When the P_Al defect in α-Al2O3 (R-3c, No. 167) (charge -4) is calculated with DFT (r2SCAN), the net Bader charge of one aluminum atom located 3.1 Å from the centre of the defect is 2.50 e and the net Bader charge of one oxygen atom located 4.8 Å from the centre of the defect is -1.65 e.
When the N_i–Ge_Al complex in wurtzite AlN (charge 0, atom: Al with 5 N at 1.91 to 2.03 Å, 2.0 Å from the defect) is calculated with DFT (r2SCAN), the ground-state partial charge on aluminum from Bader analysis is 2.44 e and the Al Bader charge variation ΔQ with respect to the perfect lattice is 0.03 e.
When a surface Al atom (bonded to 6 Ru and 3 Al, and to 2 C and Ru of the adsorbate; 0.1 Å below the adsorbate-free surface's top heavy atom) beside intact adsorbed tricarbonyl(1,3-cyclohexadiene)ruthenium on bare RuAl(110) (coverage 1.00 per nm²) is calculated with r2SCAN on r2SCAN+rVV10 geometries, the initial-state Bader charge of Al (no core hole) is 2.07 e and the atoms-in-molecules (AIM) charge on Al with the core vacancy present and its charge counted is 0.82 e.
When the Zn_Ga–Al_Ga complex in InGaZnO4 (P2/m, No. 10) (Ga and Zn ordered in rows, charge -1, atom: Al with 5 O at 1.78 to 1.95 Å, part of the defect) is calculated with DFT (r2SCAN), the ground-state partial charge on aluminum from Bader analysis is 2.50 e.
When Al replacing Zn at the coherent twin interface with (111) twin plane in ZnTe (F-43m, No. 216) (a rotation twin, charge +1) is calculated with DFT (r2SCAN), the net atomic charge of Al from Bader analysis, site nearest the fault plane is 2.02 e, the d_min(Al–X) at the site nearest the fault plane, X = any neighboring atom is 2.649 Å, the Bader charge of Al far from the fault is 2.02 e and the d_NN(Al) far from the fault is 2.646 Å.
When the Al_Ni defect in NiSi (Pnma, No. 62) is calculated with DFT (r2SCAN), the QTAIM atomic charge q(Al) is 2.12 e, the μ(Al) is 0.0 Bohr magnetons, the relaxation volume is 7.8 Å³, the shortest Al-Si interatomic distance is 2.42 Å and the shortest Al-Ni interatomic distance is 2.54 Å.
When an added Al atom in a-MgAl2O4 (charge +1, mean over cells' lowest sites) is calculated with DFT (r2SCAN) (remark: a learned potential made the glass), the Bader effective charge of Al, positive for electron loss is 1.22 e and the net spin moment is 0 Bohr magnetons.
We ran r2SCAN+rVV10 on single Al atom on freestanding pristine monolayer WS2 in the 1H phase (where it lands) and found that its Bader effective charge of Al, positive for electron loss is 0.98 e, its nearest-neighbor Al–S distance is 2.59 Å and its nearest-neighbor Al–W distance is 3.34 Å.
We ran r2SCAN on r2SCAN+rVV10 geometries on a surface Al atom (bonded to 6 Ni and 4 Al, and to C of the adsorbate; 0.1 Å above the adsorbate-free surface's top heavy atom; one of 2 alike) beside intact adsorbed thiophene on bare NiAl(110) surface (coverage 1.08 per nm²) and found that its initial-state Bader charge of Al (no core hole) is 1.83 e and its atoms-in-molecules (AIM) charge on Al with the core vacancy present and its charge counted is 0.51 e.
We ran r2SCAN+rVV10 on Al adatom on a free-standing h-BN monolayer with a 21.8° 5-7 grain boundary with B-B bonds (where it lands from above) and found that its Bader effective charge of Al, positive for electron loss is 0.69 e, its Hirshfeld atomic spin moment, Al is 0.30 Bohr magnetons, its net spin moment is 1 Bohr magnetons, its nearest-neighbor Al–N distance is 2.38 Å and its nearest-neighbor Al–B distance is 2.43 Å.
When an extra Al atom in amorphous Ni60Nb40 (relaxed from the largest voids, mean over sites) is calculated with DFT (r2SCAN) (remark: a learned potential made the glass), the atoms-in-molecules (AIM) charge on Al at the saddle of the easiest diffusion jump is 1.42 e, the QTAIM atomic volume of Al at the saddle point of the hop with the smallest migration barrier is 8.2 Å³, the magnetic moment on Al at the transition state for the lowest-energy-barrier hop is 0.0 Bohr magnetons and the distance between Al and the closest neighboring atom at the saddle point of the lowest-barrier jump is 2.27 Å.
When the V_Ga–Al_Ga complex in β-Ga2O3 (charge -3, on the Ga site with 4 O at 1.84 to 1.87 Å, atom: Al with 6 O at 1.87 to 1.95 Å, part of the defect) is calculated with DFT (r2SCAN), the ground-state partial charge on aluminum from Bader analysis is 2.52 e.
We ran r2SCAN on r2SCAN+rVV10 geometries on an Al atom (in C2H6Al; bonded to 2 C, and to 2 O of the surface) of reacted AlHMe2 (split into C2H6Al (on O) and H (on Si)) on SiO2 (amorphous, 4.1 surface OH per nm²) (coverage 0.69 per nm²) (remark: one small patch, and a learned potential made the glass; the surface is metastable, as it has a lower form; other products may be lower) and found that its initial-state Bader charge of Al (no core hole) is 2.35 e, its atoms-in-molecules (AIM) charge on Al with the core vacancy present and its charge counted is 2.52 e and its increase in the adsorbate's Bader electron population with the core hole (an overestimate of the charge transfer) is 0.24.
When one extra Al atom in phosphosilicate glass whose P:Si atomic ratio is 1:8 (charge 0, mean over cells) is calculated with DFT (r2SCAN) (remark: the glass is a bond-switching model; a saddle is unconfirmed), the Bader charge of aluminum (Al) at the saddle point of the diffusion hop is 0.99 e, the net spin moment at the transition state of migration is 1 Bohr magnetons, the closest-atom distance from Al in the transition-state configuration for migration is 2.09 Å and the network deformation energy of the glass in the activated state of the diffusion hop is 3.99 eV.
When an Al atom (bonded to O and 2 C, and to O of the surface) of intact adsorbed AlMe2(OiPr) on Ru(0001) with one hcp-bound O atom per four top-layer Ru atoms (2×2 periodicity) (coverage 0.99 per nm²) is calculated with r2SCAN on r2SCAN+rVV10 geometries, the initial-state Bader charge of Al (no core hole) is 2.35 e, the atoms-in-molecules (AIM) charge on Al with the core vacancy present and its charge counted is 2.56 e and the increase in the adsorbate's Bader electron population with the core hole (an overestimate of the charge transfer) is 0.38.
We ran DFT (r2SCAN) on Al on W's site in amorphous Ru46W28N26 (mean over sites) (remark: a learned potential made the glass) and found that its Bader effective charge of Al, positive for electron loss is 2.22 e, its V_Bader(Al) is 5.0 Å³, its Al magmom is 0.0 Bohr magnetons and its nearest-neighbor distance of Al is 1.92 Å.
We ran DFT (r2SCAN) on an added Al atom in a-Al2SiO5 (charge +3, mean over cells) (remark: a learned potential made the glass) and found that its Bader charge of aluminum (Al) at the saddle point of the diffusion hop is 2.58 e, its net spin moment at the transition state of migration is 0 Bohr magnetons, its closest-atom distance from Al in the transition-state configuration for migration is 1.73 Å and its network deformation energy of the glass in the activated state of the diffusion hop is 7.61 eV.
We ran DFT (r2SCAN) on Al migration by the vacancy mechanism in NbC (Fm-3m) (on Nb's site, paired with a vacancy of Nb) and found that its QTAIM charge of Al in the ground-state configuration is 2.47 e, its magnetic moment of the aluminum atom in the minimum-energy configuration is 0.0 Bohr magnetons, its relaxation volume in the lowest-energy state is -5.8 Å³ and its minimum Al-C distance in the ground state is 2.13 Å.
When an Al atom (bonded to 3 O) of gaseous trimethoxoaluminium (Al(OMe)3) (isolated molecule) is calculated with r2SCAN on r2SCAN+rVV10 geometries, the initial-state Bader charge of Al (no core hole) is 2.44 e and the atoms-in-molecules (AIM) charge on Al with the core vacancy present and its charge counted is 2.84 e.
When one aluminum atom on an unsupported 1T-HfS2 monolayer with two sulfur vacancies, one on each side, at the closest possible distance (where it lands) is calculated with r2SCAN+rVV10, the Bader effective charge of Al, positive for electron loss is 0.55 e, the nearest-neighbor Al–S distance is 2.37 Å and the nearest-neighbor Al–Hf distance is 2.79 Å.
We ran r2SCAN on r2SCAN+rVV10 geometries on a surface Al atom (bonded to 9 Al, and to Ti of the adsorbate; level with the adsorbate-free surface's top heavy atom; one of 2 alike) beside intact adsorbed TiCl4 on pristine aluminum (111) substrate (coverage 0.91 per nm²) and found that its initial-state Bader charge of Al (no core hole) is -0.02 e and its atoms-in-molecules (AIM) charge on Al with the core vacancy present and its charge counted is -1.50 e.
We ran DFT (r2SCAN) on substitutional Al on the Zn site at the (10-10) IDB* in ZnO (P6_3mc, No. 186) (charge +1) and found that its net atomic charge of Al from Bader analysis, site nearest the fault plane is 2.56 e, its d_min(Al–X) at the site nearest the fault plane, X = any neighboring atom is 1.785 Å, its Bader charge of Al far from the fault is 2.56 e and its d_NN(Al) far from the fault is 1.791 Å.
We ran DFT (r2SCAN) on Al substituting for Ni in amorphous Ni50Ta50 (mean over sites) (remark: a learned potential made the glass) and found that its Bader effective charge of Al, positive for electron loss is 1.44 e, its V_Bader(Al) is 7.4 Å³, its Al magmom is 0.0 Bohr magnetons and its nearest-neighbor distance of Al is 2.33 Å.
We ran DFT (r2SCAN) on an extra Al atom in borosilicate glass with four B to 15 Si (charge +1, mean over cells) (remark: the glass is a bond-switching model) and found that its Bader charge of aluminum (Al) at the saddle point of the diffusion hop is 2.41 e, its net spin moment at the transition state of migration is 0 Bohr magnetons, its closest-atom distance from Al in the transition-state configuration for migration is 1.68 Å and its network deformation energy of the glass in the activated state of the diffusion hop is 9.31 eV.